Calculated properties

| compound | symmetry | case | functional | result |
|---|---|---|---|---|
| wurtzite ZnO | P63mc | -3% biaxial strain in the (10-10) plane, other dimensions held | PBEsol+U | lowest optical-branch frequency at the BZ center (negative for an imaginary mode) 91.22 cm-1 |
| TiGe | Pnma | - | r2SCAN | lowest optical-branch frequency at the BZ center (negative for an imaginary mode) 106.6 cm-1 |
| AlGaLa | No. 194 | - | r2SCAN | lowest optical-branch frequency at the BZ center (negative for an imaginary mode) 62.86 cm-1 |
| V2MoIr | Fm-3m | - | r2SCAN | lowest optical-branch frequency at the BZ center (negative for an imaginary mode) 137.6 cm-1; electron-phonon coupling strength λ 0.923; electronic mean free path at T = 300 K 1.988 nm |
| NiSnSb | No. 216 | - | LDA | lowest optical-branch frequency at the BZ center (negative for an imaginary mode) 123.8 cm-1 |
| Au3Cu | Pm-3m | -4.5% uniaxial strain along [111], other dimensions held | PET-OMAD-S (machine-learned potential) | lowest optical-branch frequency at the BZ center (negative for an imaginary mode) 92.39 cm-1 |
| silver aluminum sulfide | No. 156 | (10-10) biaxial strain, ε = -0.5% | HSE06 | lowest optical-branch frequency at the BZ center (negative for an imaginary mode) 34.76 cm-1 |
| Al6AgCa | No. 123 | - | PBEsol | lowest optical-branch frequency at the BZ center (negative for an imaginary mode) 93.45 cm-1; phonon-limited in-plane resistivity ρab at 300 K 13.64 uOhm cm; c-axis electron-phonon resistivity at 300 K 26.30 uOhm cm; electron-phonon coupling strength λ 0.274; electronic mean free path at T = 300 K 15.23 nm |
| VW2Nb2Ta | No. 65 | - | PBEsol | lowest optical-branch frequency at the BZ center (negative for an imaginary mode) 53.41 cm-1; electron-phonon coupling strength λ 0.624; electronic mean free path at T = 300 K 5.859 nm |
| AlAgZr2 | No. 123 | under uniaxial strain of +1% in the [110] direction | PET-OMAD-S (machine-learned potential) | lowest optical-branch frequency at the BZ center (negative for an imaginary mode) 101.9 cm-1 |
| Ru2Al3 | I4/mmm | +3.38% shear strain between [100] and [001] | PBEsol | lowest optical-branch frequency at the BZ center (negative for an imaginary mode) 143.2 cm-1 |
| Al5GaP5As | No. 8 | under 2 GPa pressure | PBEsol | lowest optical-branch frequency at the BZ center (negative for an imaginary mode) 76.38 cm-1; mean electronic dielectric constant ε∞ 8.838; directionally averaged long-wavelength refractive index 2.973 |